First-principles data

Li3Cd2AuO6 (No. 12)
functional: HSE06
calculated smallest direct gap: 3.35 eV
calculated band gap with SOC: 3.06 eV
calculated E_g^dir (with SOC): 3.40 eV

MgCd3Se4 (No. 215)
functional: GW (G₀W₀@r²SCAN)
calculated smallest direct gap: 2.38 eV
QP weight at the VBM: 0.78
Z factor at the conduction band edge: 0.81
calculated band gap with SOC: 2.26 eV
calculated E_g^dir (with SOC): 2.26 eV

Rb3PO3S (No. 161)
functional: HSE06
calculated smallest direct gap: 4.67 eV
calculated band gap with SOC: 4.66 eV

CsNa2BiCl6 (No. 146)
functional: r²SCAN+rVV10
calculated smallest direct gap: 4.59 eV
calculated band gap with SOC: 3.35 eV